Calculated properties

* F4̄3m CdTe(110)/F4̄3m InSb(110) interface: r²SCAN+rVV10 work of separation 0.893 J/m2, shortest film–substrate distance 2.78 Å, interfacial dipole energy 0.111 eV
* Fm3̄m Al(110)/P1̄ Bi₄O₇(010) interface, lattice match 3: r²SCAN+rVV10 shortest film–substrate distance 1.72 Å, interfacial dipole energy 0.817 eV
* Ia3̄ Dy₂O₃(110)/Fm3̄m K₂O(110) interface: r²SCAN+rVV10 work of separation 1.24 J/m2, shortest film–substrate distance 2.09 Å, interfacial dipole energy 0.937 eV
* Fm3̄m TiN(100)/P6₃/mmc SrIn₂P₂(0001) interface: r²SCAN+rVV10 (remark: this method failed a lab check: work of separation) work of separation 1.25 J/m2
* Mn₃FeGe₂ [Amm2]: r2SCAN formation energy per atom -0.09 eV/atom
* PbTiO₃/K₀.₅Na₀.₅TaO₃ heterostructure on a (001) K₀.₅Na₀.₅TaO₃ substrate: a dielectric-dependent hybrid + spin-orbit coupling band offset VBM(PbTiO₃) − VBM(K₀.₅Na₀.₅TaO₃) 1.23 eV, computed band gap E_g of PbTiO₃ 2.47 eV, computed band gap E_g of K₀.₅Na₀.₅TaO₃ 3.95 eV
* Fm3̄m YB₁₂(111)/Fm3̄m Cu(111) interface, lattice match 3: r²SCAN+rVV10 work of separation 4.09 J/m2, shortest film–substrate distance 2.05 Å, work function of YB₁₂ minus that of Cu 1.10 eV
* film of I4₁/amd ZrSiO₄(100) on I4₁/amd HfSiO₄(100): r²SCAN+rVV10 with HSE06 band edges band offset VBM(ZrSiO₄) − VBM(HfSiO₄) -0.126 eV, band offset CBM(ZrSiO₄) − CBM(HfSiO₄) -0.926 eV
* Pnma Sb2Se3(100) on Fm-3m Ar(100): r²SCAN+rVV10 work of separation 0.0938 J/m2, shortest film–substrate distance 3.78 Å, interfacial dipole energy 0.119 eV
* Fm-3m PbS(110) on P3221 SiO2(01-11): r²SCAN+rVV10 with HSE06 band edges band offset VBM(PbS) − VBM(SiO₂) 3.98 eV, band offset CBM(PbS) − CBM(SiO₂) -3.44 eV
* Im3̄m Nb(100)/Fm3̄m PbSe(100) interface: r²SCAN+rVV10 (remark: this method failed a lab check: work of separation) work of separation 2.75 J/m2
* Pm3̄m ZrRh₃(100)/F4̄3m InAs(100) interface: r²SCAN+rVV10 with HSE06 band edges (remark: this method failed a lab check: a barrier's change between two metals on one substrate) n-SBH -0.500 eV, p-SBH 0.791 eV